formula & symmetry & system & theory & remark & result \\
\hline
isolated C adatom on Ta(110) & - & - & transition-state theory on RPBE with r2SCAN+rVV10's prefactor & the same calculation in r2SCAN+rVV10 missed its lab check on barriers; the saddle lies beneath the surface & rate per path of hopping in the easiest direction (25 °C) 1.4e-16 s⁻¹; rate per path of hopping in the easiest direction (100 °C) 9e-11 s⁻¹; rate per path of hopping in the easiest direction (250 °C) 0.00038 s⁻¹; rate per path of hopping in the easiest direction (400 °C) 1.8 s⁻¹ \\
single F-for-O substitution in an amorphous oxide with cation composition In:Ga:Zn = 2:1:3 & - & charge +1, as a fluoride ion, with F bonded to Zn at 2.13 Å, In at 2.14 Å, In at 2.40 Å & DFT (r2SCAN) & a learned potential made the glass & highest harmonic wavenumber of the defect's atoms, with the host held 365 cm-1; Bader charge of that F -0.80 e \\
amorphous oxide with a metal composition of In:Ga:Zn = 5:1:3 & - & O atom (bonded to 3 In and 1 Zn; 3.33 Å from the defect) at an O vacancy (charge +2; the missing O was bonded to 2 In and 1 Zn; nearest metals Zn at 2.2 Å, In at 2.3 Å, In at 2.7 Å, Zn at 3.2 Å and In at 3.3 Å) & DFT (r2SCAN) & not checked against measurements; a learned potential made the glass; without the cell's charged background, about 0.2 eV higher per unit of positive charge; with the core hole its sign may differ & initial-state O 1s binding-energy shift (relative to its element's mean in the defect-free film) 0.09 eV; initial-state O 1s binding-energy shift (relative to the same atom without the defect) 0.23 eV \\
amorphous Ga-Zn-O with Ga:Zn = 1:2 & - & Zn atom (neighbours O at 1.90, 1.98 and 2.10 Å; H at 1.68 Å; nearest metal Zn at 2.78 Å; 1.68 Å from the defect) at an O vacancy holding one H (charge 0; as H on metal; the missing O was bonded to 1 Ga and 3 Zn; nearest metals Ga at 2.0 Å, Zn at 2.0 Å, Zn at 2.3 Å, Zn at 2.6 Å and Ga at 3.5 Å) & DFT (r2SCAN) & not checked against measurements; a learned potential made the glass; the isotropic part lacks core polarization; this form is never the stable one in HSE06 & isotropic ⁶⁷Zn hyperfine coupling 16.7 MHz; principal ⁶⁷Zn hyperfine value (smallest in size) 15.2 MHz; principal ⁶⁷Zn hyperfine value (middle in size) 15.6 MHz; principal ⁶⁷Zn hyperfine value (largest in size) 19.3 MHz \\
amorphous oxide with a metal composition of In:Ga:Zn = 1:1:4 & - & O atom (bonded to 1 Ga and 2 Zn at 1.79 to 1.95 Å), defect-free, quenched sample 4 & LAK on r2SCAN geometries & such values missed their lab check; a learned potential made the glass; the sign means little, as η is near 1 & quadrupole coupling C_Q of ¹⁷O 3.51 MHz \\
bare W(110) surface & - & inhibitor layer of trichloro(propyl)silane (bound by Si(nPr)Cl3 → SiC3H7* + 3 Cl*), 1.48 nm² cell & r2SCAN+rVV10 & this method missed its lab check on layers' densities and losses & reaction energy per added molecule (from 0 to 0.7 per nm²) -5.49 eV; reaction energy per added molecule (from 0.7 to 1.3 per nm²) -5.22 eV; reaction energy per added molecule (from 1.3 to 2 per nm²) -3.80 eV \\
rutile TiO2 supercell (8 formula units) containing 1 oxygen vacancy and 2 Sc substituting for Ti & - & lowest arrangement found, (101) film clamped to the lattice of MoO2, space group P1, the ideal rutile cell's axes, single domain at 0 K and fixed strain & DFT-PBEsol & the same calculation in r2SCAN+rVV10 missed its lab check; undoped rutile TiO2 comes out much too soft & mean static permittivity 45.6; static permittivity normal to the film 39.5; static permittivity along a 46.2; static permittivity along b 49.7; static permittivity along c 40.8 \\
amorphous TiO2 surface bearing 4.1 OH groups per nm² & - & reaction O-H* + MoOF4 → O-MoOF3* + HF, 1.46 nm² cell & HSE06-D3(BJ)//r2SCAN+rVV10 & not checked against measurements; one patch of a glass that a learned potential made & reaction energy (from the separated reactants to the adsorbed products) -1.02 eV; reaction energy (from the separated reactants to the separated products) -0.60 eV; reaction energy (from the separated reactants to the separated products, with the surface annealed) -0.64 eV; desorption energy of the gaseous product 0.41 eV \\
Kr + Rb system (two neutral atoms in free space) & - & lowest electronic state found, spin-unrestricted & scalar-relativistic MP2 & unlike r2SCAN's & net number of unpaired spins (1.3 Å apart) 1 \\
monoclinic InGaZnO4 & P2/m, #10 & O_i-H_i, with its cations ordered, net spin 1 μB at charge 0 and 0 μB at charge -1 & HISS & one charge is never the lowest (negative U); the carrier changes its orbital on the way; one vibration describes it poorly; such barriers missed their lab check, and real ones can be far lower & classical capture barrier from the configuration-coordinate curves (electron capture at charge 0) 0.03 eV; Marcus capture barrier (electron capture at charge 0) 0.05 eV; Marcus capture barrier (hole capture at charge -1) 0.01 eV \\
CH3C(O)NCH* + O* -> CH3C(O)NC* + OH* on Ir (111) & - & - & rev-vdW-DF2 & - & C-H distance in the transition state (breaking bond) 1.33 Å; H-O distance in the transition state (forming bond) 1.29 Å; magnitude of the transition state's imaginary frequency (rigid slab) 1467 cm-1; net Bader charge on the adsorbate in the transition state -0.84 e; zero-point correction to the forward barrier -0.15 eV \\
hcp Ru(0001) / about 7 Å of melt-quenched TiO / hcp Ru(0001) junction & - & the lowest in energy of 3 small samples, listed from the bottom up, close-packed rows parallel & DFT (r2SCAN) & a learned potential made the glass & mean Bader charge of the interlayer's Ti atoms 1.76 e; mean Bader charge of the interlayer's O atoms -1.29 e \\